DFT results

At the RPBE//r2SCAN+rVV10 level, the etch step (*Ge)(*Si)(*SiH)GeH + H2O(g) → (*Ge)(*Si)GeH(OH) + *SiH2 (H2O breaking the Ge-Si dimer bond) on (2×1)-reconstructed Si0.5Ge0.5(100) surface with each dimer atom terminated by one hydrogen atom (Ge centre, starting bond lengths Ge–H 1.54 Å, Ge–Si 2.40 Å, Ge–Si 2.46 Å, Ge–Ge 2.44 Å, 2.46 Å bond cleaved, surface area per cell 1.22 nm²) (remark: not checked against measurements; one random arrangement of the alloy) shows an initial-state adsorption energy E_ad (negative for binding) of 0.13 eV and a ΔE (separated reactants → product) of 0.33 eV. At the rev-vdW-DF2//r2SCAN+rVV10 level, the reaction N-Zr(NH2)2(NMe2)* + NH3 → N-Zr(NH2)3* + HNMe2 (co-reactant's ligand exchange; following N-H* + Zr(NMe2)4 → N-Zr(NMe2)3* + HNMe2 and then N-Zr(NMe2)3* + NH3 → N-Zr(NH2)(NMe2)2* + HNMe2 and then N-Zr(NH2)(NMe2)2* + NH3 → N-Zr(NH2)2(NMe2)* + HNMe2; the grafted Zr is bonded to one N, one NH and one NH2 of the surface) on β-Si3N4(0001) terminated with 6.0 NH2 and 6.0 NH groups per nm² (lateral cell size 1.50 nm²) (remark: not checked against measurements; includes a rearrangement of the surface) shows a reactant E_ad (negative for exothermic adsorption) of -0.69 eV. At the RPBE//r2SCAN+rVV10 level, the reaction O-H* + Ti(OMe)4 → O-Ti(OMe)3* + MeOH (first ligand exchange) on hydroxylated anatase TiO2(001) with 4.7 terminal OH/nm² (lateral cell area of 1.28 nm²) (remark: not checked against measurements) shows a pre-reaction adsorption energy, negative when bound of 0.43 eV, a reaction energy from separated reactants to separated products of 0.18 eV, a reaction energy at the most stable site found, from separated reactants to separated products of 0.17 eV, an energy of reaction from isolated reactants to adsorbed products, before any product desorbs of 0.79 eV and a desorption energy of the gas-phase product of -0.61 eV. According to RPBE//r2SCAN+rVV10, the ligand transfer O* + Hacnac → O-H* + acnac* (acnac = 4-iminopent-2-en-2-olate), which hands acnac to a top Al atom (originally bonded to 3 O) on adsorbate-free α-Al2O3(0001) (A = 1.37 nm² per surface cell) (remark: not checked against measurements) has a binding energy of the reactant on the surface before reaction (negative if bound) of -1.15 eV, a ΔE_rxn (separated reactants → product) of -1.50 eV and a ΔE_rxn from separated reactants to product, lowest-energy surface structure found of -1.54 eV. At the HSE06-D3(BJ)//r2SCAN+rVV10 level, the reaction Ge-H* + SiH(NMe2)3 → Ge-SiH(NMe2)2* + HNMe2 (ligand exchange on a hydrogen-ended surface) on Ge(100) (2×1) surface with two H per dimer, one on each dimer atom (lateral cell area of 1.28 nm²) (remark: not checked against measurements) shows a pre-reaction adsorption energy, negative when bound of -0.70 eV, a reaction energy from separated reactants to separated products of -0.31 eV and an energy of reaction from isolated reactants to adsorbed products, before any product desorbs of -0.19 eV. According to RPBE//r2SCAN+rVV10, the reaction Ga(C2H5)3(g) → Ga(C2H5)2* + C2H5* (dissociative adsorption; Ga(C2H5)2 goes to the Si rest atom and C2H5 to the Si adatom) at an adatom and the nearest rest atom (bare Si and bare Si) on clean Si(111)-2×2 with adatoms (1.54 nm² cell) (remark: not checked against measurements) has a pre-reaction adsorption energy, negative when bound of 0.03 eV and a reaction energy ΔE, separated reactants → product of -1.62 eV. At the HSE06-D3(BJ)//r2SCAN+rVV10 level, the ligand transfer O* + CF4 → O-CF3* + F*, which hands F to a top Si atom (originally bonded to 4 O) on a-SiO2, 1.4 free OH per square nanometre (A = 1.45 nm² per surface cell) (remark: not checked against measurements; one patch of a glass that a learned potential made; the site is in a strained three-membered ring; the surface is metastable, as it has a lower form) shows a binding energy of the reactant on the surface before reaction (negative if bound) of -0.21 eV, a ΔE_rxn (separated reactants → product) of -0.93 eV and a reaction energy relative to the separated reactants, at the most favorable site found of -1.97 eV. According to RPBE//r2SCAN+rVV10, the ligand transfer F* + SOCl2 → Cl* + SOFCl, which hands Cl to a top Sc atom (originally bonded to 5 F) on fivefold site of ScF3(100) (A = 1.62 nm² per surface cell) (remark: not checked against measurements) has a binding energy of the reactant on the surface before reaction (negative if bound) of -0.34 eV, a reaction energy from the separated reactants to the separated products of 0.34 eV, an energy of reaction from the isolated reactants to the adsorbed products, without desorption of 0.72 eV and a desorption energy of the volatile product of -0.38 eV. According to r2SCAN+rVV10, the etch step CCl4(g) → CCl3 (near the surface, with no covalent bond to it) + Cl (on 1 In) (CCl4 breaking its C-Cl bond) on (110)-oriented InP with a clean surface (A = 1.47 nm² per surface cell) (remark: not checked against measurements) has a binding energy of the reactant on the surface before reaction (negative if bound) of -0.49 eV and a ΔE_rxn (separated reactants → product) of -0.07 eV. According to RPBE//r2SCAN+rVV10, the reaction Zn(C2H5)2(g) → ZnC2H5* + C2H5* (dissociative adsorption; ZnC2H5 goes to the N rest atom and C2H5 to the Al adatom) at an adatom and the nearest rest atom (bare Al and bare N) on 2×2 Al adatom structure of clean AlN(000-1) (lateral cell area of 1.00 nm²) (remark: not checked against measurements) has a pre-reaction adsorption energy, negative when bound of -1.06 eV and a reaction energy ΔE, separated reactants → product of -2.34 eV.